Computed values

Formula	Symmetry	Case	Theory	Remark	Surface energy γ [J m-2]
4H-MnBaO3	-	(11-20)-oriented surface	r2SCAN+U	-	1.18
orthorhombic Fe2O5	Imm2	(130)-oriented surface	r2SCAN+U	may be polar	0.02
Mn2CuAl3	C2/m	(101) surface	r²SCAN	-	1.61
orthorhombic Fe2MnNi3O8	Imma	(110)-oriented surface	r2SCAN+U	-	1.68
LaFe3O6	Iba2	(110) surface	r²SCAN	perhaps lowered by a distortion	1.04
trigonal Al6CrTi11N6	P31m	(2-1-13)-oriented surface	r²SCAN	-	2.05
ScZrS2	P63/mmc	(10-10) surface	r2SCAN+rVV10	-	1.40
orthorhombic Ti2HfO	Cmmm	(001)-oriented surface	r²SCAN	-	2.53
cubic Al2MgSe4	Fd-3m	(100)-oriented surface	r2SCAN+rVV10	-	0.58
Ca3TbAlTi3O12	Ibca	(112) surface	r²SCAN	-	1.36
tetragonal Cu2BaO2	I41/amd	(100)-oriented surface	r²SCAN	may be polar	0.86
BaIn2Pb2Sb2	R-3m	(01-18) surface	r²SCAN	-	0.37
rhombohedral VSc3O6	R-3	(11-23)-oriented surface	r²SCAN	may be polar	1.43
orthorhombic CoBr2	Pna21	(011)-oriented surface	r²SCAN	may be polar	0.27
ThCr2Si2-type Ni2LaAs2	-	(103)-oriented surface, nonmagnetic calculation	r²SCAN	-	0.68
cubic InFeRh2	Fm-3m	(111)-oriented surface	r²SCAN	-	2.00
trigonal AlNaTe2	P3121	(01-11)-oriented surface	r²SCAN	perhaps lowered by a distortion	0.32
NbCr3C3	R3m	(01-18) surface	r²SCAN	-	1.83
HfOSe	P213	(111) surface	r2SCAN+rVV10	-	0.96
triclinic AlMn3La3SrSi4B12	P1	(01-1)-oriented surface	r²SCAN	-	1.33
ZrTiMn3Si	P63mc	(10-11) surface	r²SCAN	-	2.10
monoclinic CuS2	C2/m	(100)-oriented surface	r2SCAN+rVV10	-	0.37
orthorhombic ReCa2O4	Pbca	(010)-oriented surface	r²SCAN	-	1.32
MoCo	P4/mmm	(110) surface	r²SCAN	-	3.08
orthorhombic CaB4O7	Pmn21	(110)-oriented surface	r²SCAN	-	1.03
orthorhombic Sn3InSb	Imma	(114)-oriented surface	r2SCAN+rVV10	-	0.63
orthorhombic LiRb3Ge2Si2	Pnma	(010)-oriented surface	r²SCAN	-	0.33
tetragonal K2RbI2	P4/nmm	(001)-oriented surface	r2SCAN+rVV10	-	0.09
tetragonal Al4Ir3Mn4	P4/mmm	(313)-oriented surface	r²SCAN	-	1.91
Rh2CCl2	P-3m1	(10-12) surface	r²SCAN	perhaps lowered by a distortion	0.32
rhombohedral TlH3Br4	R-3c	(01-12)-oriented surface	r2SCAN+rVV10	-	0.18
tetragonal Be4CaCN2	P4/mmm	(001)-oriented surface	r²SCAN	may be polar	3.63